{"formula": "YAgTe2", "sg": "P2/m", "xc": "GGA-PBEsol", "bulk modulus K [GPa]": 40}
{"formula": "WPt₂Ni", "sg": "I4/mmm", "xc": "HISS", "bulk modulus K [GPa]": 327}
{"formula": "ordered In₀.₆Ga₀.₄Sb", "sg": "I4̄m2", "xc": "GGA-PBEsol", "bulk modulus K [GPa]": 46}
{"formula": "LiAg₃TiSe₄", "sg": "P4̄3m", "xc": "SevenNet-l3i5+D3(BJ) (machine-learned potential)", "bulk modulus K [GPa]": 32}
{"formula": "Tl2BiAsTe4", "sg": "P2/m", "xc": "GGA-PBEsol", "bulk modulus K [GPa]": 37}
{"formula": "ZrTiV₂N₄", "sg": "Pmmm", "xc": "GGA-PBEsol", "bulk modulus K [GPa]": 292}
{"formula": "stannite Cu₂CdSnSe₄", "sg": "I4̄2m", "xc": "GGA-PBEsol", "bulk modulus K [GPa]": 62}
{"formula": "half-Heusler ScPdBi", "xc": "PET-OMAD-S (machine-learned potential)", "bulk modulus K [GPa]": 92}
{"formula": "In₃AuAs₄", "sg": "I4̄2m", "xc": "PET-OMAD-S (machine-learned potential)", "bulk modulus K [GPa]": 57}
{"formula": "NiP₂", "sg": "P2₁/c", "xc": "r²SCAN", "bulk modulus K [GPa]": 131}
{"formula": "Ba2ScHfO6", "sg": "Fm-3m", "xc": "r²SCAN", "bulk modulus K [GPa]": 147}
{"formula": "HfSnGe₂O₈", "sg": "Pmmm", "xc": "PET-MAD-S 1.6 (machine-learned potential)", "bulk modulus K [GPa]": 228}
{"formula": "LiPbBr₃", "sg": "P2₁/m", "xc": "SevenNet-0 (machine-learned potential)", "bulk modulus K [GPa]": 4}
{"formula": "Y₃As₂", "sg": "R3̄m", "xc": "GGA-PBEsol", "bulk modulus K [GPa]": 59}
{"formula": "CrAs₂", "sg": "P6₃/mmc", "xc": "GGA-PBEsol", "bulk modulus K [GPa]": 110}
{"formula": "K2SCl6", "sg": "Fm-3m", "xc": "PET-OMAD-S (machine-learned potential)", "bulk modulus K [GPa]": 16}